{"compound": "gaseous SnMe3(acac)", "system": "name: (acetylacetonato)trimethyltin", "method": "ωB97M-V//ωB97X-D3(BJ)", "E(cation//cation) − E(cation//neutral) [eV]": -0.88}